First-principles data

crystal	symmetry	case	theory	remark	result
α-cristobalite SiO2(101) terminated by 4.9 non-geminal single silanol groups per nm²	-	reaction O-GaEt2* + NH3 → O-GaEt(NH2)* + C2H6 (co-reactant's ligand exchange; following O-H* + GaEt3 → O-GaEt2* + C2H6; the grafted Ga is bonded to one O and one OH of the surface), 1.63 nm² cell	transition-state theory on ωB97M-V//r2SCAN+rVV10	r2SCAN+rVV10 missed its lab check on barriers	lg(r/s⁻¹) per free surface site, gas → TS, 1 Torr, 200 °C -2.6; lg(r/s⁻¹) per free surface site, gas → TS, 1 Torr, 300 °C -1.9; lg(r/s⁻¹) per free surface site, gas → TS, 1 Torr, 400 °C -1.3; lg(k/s⁻¹), adsorbed state → TS, at 100 °C -5.1; lg(k/s⁻¹), adsorbed state → TS, at 200 °C -1.5; lg(k/s⁻¹), adsorbed state → TS, at 300 °C 0.8
ZnMe2 adsorbed on bare Mo(110)	-	coverage 0.89 per nm², intact	r2SCAN+rVV10	this method missed its lab check; at best metastable, as a reacted form is lower in r2SCAN+rVV10	adsorption energy E_ads (negative = exothermic) -1.65 eV
Al substituting for Zr in a TiN(001)/monoclinic ZrO2(010)/TiN(001) stack carrying 5.5 extra O atoms per nm²	-	5.9 Å from the electrode's outer plane at interface 1, in the monoclinic ZrO2, at a site bonded to 7 O, 9.2×10¹³ per cm²	LAK	one site in one model; not checked against measurements	defect formation energy with E_F at the electrode's Fermi level, referenced to bulk fcc Al and hcp Zr 2.18 eV
In-Ga-Zn oxide (amorphous, 1:1:4 metal atomic ratio)	-	Zn atom (bonded to 4 O; 3.86 Å from the defect) at an O vacancy holding one H (charge +1; as H on metal; the missing O was bonded to 4 Zn; nearest metals Zn at 2.0 Å, Zn at 2.0 Å, Zn at 2.0 Å, Zn at 3.0 Å and Zn at 3.4 Å)	LAK on r2SCAN geometries	such values missed their lab check; a learned potential made the glass; the sign means little, as η is near 1	⁶⁷Zn C_Q 17.0 MHz
amorphous InGaZnO4 (a-InGaZnO4)	-	Zn atom (neighbours O at 1.92, 2.00 and 2.01 Å; H at 1.75 Å; nearest metal In at 2.96 Å; 1.75 Å from the defect) at interstitial H (charge -1; as H on metal; nearest metals Zn at 1.7 Å, In at 2.1 Å, Zn at 2.9 Å, Ga at 3.0 Å and In at 3.2 Å)	LAK ΔSCF on r2SCAN geometries	not checked against measurements; a learned potential made the glass; usually not the lowest form at this charge; includes a lasting rearrangement of the glass; without the cell's charged background, about 0.2 eV higher per unit of positive charge	E_B(Zn 2p) − ⟨E_B(Zn 2p, defect-free film)⟩ 0.17 eV
adsorbed Ni atom on Al/Ni-terminated NiAl(211) (CsCl type)	-	ideal cut	RPBE + transition-state theory with r2SCAN vibrations	the same calculation in r2SCAN missed its lab check on pure metals' adatoms; its lowest form is Ni on Al's site plus Al adatom	log10 of the [01-1]-direction defect diffusion coefficient in cm²/s at 300 °C -10.1; base-10 logarithm of the surface mass-transport coefficient δD in cm³ s⁻¹ in the [01-1] direction at 100 °C, stoichiometric material -30.0; base-10 logarithm of the surface mass-transport coefficient δD in cm³ s⁻¹ in the [01-1] direction at 300 °C, stoichiometric material -22.9; base-10 logarithm of the surface mass-transport coefficient δD in cm³ s⁻¹ in the [01-1] direction at 400 °C, stoichiometric material -21.0
H–Lu pair (neutral atoms, isolated)	-	lowest electronic state found, spin-unrestricted	scalar-relativistic r2SCAN	-	net unpaired electron count at an internuclear distance of 0.3 Å 2; net unpaired electron count at an internuclear distance of 0.35 Å 2; net unpaired electron count at an internuclear distance of 0.4 Å 2; net unpaired electron count at an internuclear distance of 0.45 Å 2; net unpaired electron count at an internuclear distance of 0.5 Å 2; net unpaired electron count at an internuclear distance of 0.6 Å 0.00
gaseous MnS2⁺	-	triplet, rearranged, cation of: manganese disulfide	ωB97X-D3(BJ)	-	minimum Mn-S distance 2.237 Å; S–Mn–S valence angle 51 degrees
Al at the Cu/rock-salt TaN coincidence interface (Cu(111) ∥ TaN(111), Ta-terminated)	-	one solute atom per 0.72 nm², matched at 13:9 surface cells, rotated by 13.9°, TaN strained by -2.3% and -2.3%	DFT-PBEsol	not checked against measurements; an idealized interface, with no sites tried inside the TaN; the partner has distorted	min E_seg vs. substitutional solute in bulk Cu (E_seg < 0: segregation favored) -0.12 eV
C	Fd-3m	vacancy of C next to a vacancy of C, charge +1, spin 1/2, about Cs symmetry, nucleus: C with 3 C at 1.49 to 1.51 Å, with the most spin, mean of 2 alike	PBEsol on HSE06 geometries	may be spin-contaminated	carbon-13 contact hyperfine coupling 92.9 MHz; ¹³C anisotropic hyperfine parameter b (A∥ = a + 2b) 26.0 MHz; integrated spin magnetization in the atom's Voronoi volume 0.248 electrons
In-Zn-O in the amorphous phase (In:Zn at. ratio 1:3)	-	O atom (bonded to 2 In and 2 Zn; 2.79 Å from the defect) at an O vacancy holding two H (charge +2; as one H on metal and a hydroxyl; the missing O was bonded to 2 In and 2 Zn; nearest metals Zn at 1.8 Å, Zn at 2.3 Å, In at 2.5 Å, In at 2.6 Å and Zn at 2.8 Å)	DFT (r2SCAN)	not checked against measurements; a learned potential made the glass; without the cell's charged background, about 0.2 eV higher per unit of positive charge; with the core hole its sign may differ	O 1s XPS binding energy shift (initial-state approximation) referenced to the mean of all O sites in the defect-free film 0.54 eV; O 1s BE shift (initial state only, same atom, defective minus pristine) 0.27 eV
H–V pair (neutral atoms, isolated)	-	lowest electronic state found, relative to the separate atoms	scalar-relativistic ωB97M-V	not checked against measurements	energy relative to the separated atoms at R = 1.2 Å -0.253 eV; energy relative to the separated atoms at R = 1.3 Å -1.331 eV
gaseous SH(NMe2)	-	name: (dimethylamido)hydridosulfur	ωB97M-V without VV10//ωB97X-D3(BJ)	not checked against measurements	static electronic polarizability (α_xx + α_yy + α_zz)/3 8.66 Å³
silicon (Si)	Fd-3m, no. 227	in shear on (111) along [11-2], other stresses relaxed	HSE06 on r2SCAN geometries	the same calculation in r2SCAN missed its lab check; a rough estimate, from a coarse k-mesh	theoretical shear strength estimated at the r2SCAN peak-stress strain 9.26 GPa
hydroxylated wurtzite ZnO(0001), with 5.6 bridging OH per nm²	-	surface Zn atom (bonded to 4 O, and to O of the adsorbate; 1.1 Å below the adsorbate-free surface's top heavy atom) beside the adsorbed product of the step OH* + CF3COOH → O2CCF3* + H2O, coverage 0.92 per nm²	PBEsol ΔSCF on r2SCAN+rVV10 geometries	its lab check passed, but had no case like this; the slab has an unscreened polarization field; the slab's own field lowers the top's lines by roughly 0.2 eV against the substrate's; the product may have lower forms	ΔBE(Zn 2p3/2) vs. the substrate peak 0.37 eV
transfer of the CH3C(O)CHC(CH2)O ligand from adsorbed Co(CH3C(O)CHC(CH2)O) to the Co(0001) surface, giving Co* and CH3C(O)CHC(CH2)O*	-	-	r2SCAN+rVV10//rev-vdW-DF2	the same calculation in rev-vdW-DF2 missed its lab check; the top lies below the separated reactants or products	intrinsic activation energy of the surface step, from the adsorbed reactant 0.36 eV